First-principles data

Calculations on O on As's site next to Si on Ga's site in zinc-blende GaAs (space group F-43m) (charge +1, spin 1/2, about C1 symmetry, nucleus: As with 4 Ga at 2.44 to 2.46 Å, 2.46 Å from the atom with the most spin) with DD-PBE0 on HSE06 geometries (remark: this charge is never the stable one; the isotropic part lacks core polarization) yield a ⁷⁵As isotropic hyperfine coupling constant a_iso of 69.3 MHz and a ⁷⁵As anisotropic hyperfine constant b (A∥ = a + 2b) of 15.4 MHz.